Computed values

| formula | system | method | mean Zr-I bond length [Å] | mean Zr-N bond length [Å] | mean bridged Zr-Zr distance [Å] | minimum intermolecular H–H distance [Å] | shortest intermolecular d(C···H) [Å] | shortest intermolecular d(I···H) [Å] |
|---|---|---|---|---|---|---|---|---|
| solid Zr2(NMe2)6I2 | P-1 molecular crystal with 2 formula units in the primitive unit cell | rev-vdW-DF2 | 2.938 | 2.161 | 3.507 | 2.10 | 2.88 | 3.16 |